Simulation summary

| Formula | System | Functional | Remark | Result |
|---|---|---|---|---|
| freestanding Hf0.5Zr0.5O2 membrane with (010) faces and 4 cation layers, derived from the antipolar orthorhombic Pbca polymorph | bare slab with cations ordered in alternating Hf and Zr planes, Miller indices for a 10.0 × 5.2 × 5.1 Å cell | r2SCAN on r2SCAN+rVV10 geometries | not checked against measurements | γ_surf (mean of both faces) 1.79 J m⁻²; energy above the bulk monoclinic (P21/c) polymorph 749.0 meV per cation; bulk energy difference ΔE, parent phase minus monoclinic (P21/c) phase 40.9 meV per cation; absolute electrostatic potential energy difference between the vacuum regions on either side of the slab 0.01 eV |
| a free-standing (100) film of 6 cation layers cut from monoclinic (P21/c) HfO2 | with 1 × (O replaced by NH) on each face per 27 Å² cell | r2SCAN+rVV10 | not checked against measurements | γ_surf (mean of both faces, relative to the crystal and free NH3 and H2O at 0 K) 2.86 J m⁻²; relative energy (references: monoclinic P21/c bulk, free NH3 and free H2O, 0 K) 808.4 meV per cation; substitution energy relative to the clean slab, per O replaced by NH, with NH3 as reactant and H2O as by-product (negative if exothermic) 1.112 eV |
| free-standing (001) slab of polar orthorhombic (Pca21) ZrO2 with 3 cation layers | P_s along c, 1×2 surface mesh, O²⁻ added to and removed from the positive and negative faces respectively, 1 each per 53 Å² cell | PBEsol on r2SCAN+rVV10 geometries | not checked against measurements; it may have no barrier to the lower form; only metastable | γ_surf (mean of both faces) 1.76 J m⁻²; energy above the bulk monoclinic (P21/c) polymorph 1032.3 meV per cation; vacuum-level shift on going from the negatively to the positively polarised face 0.63 eV |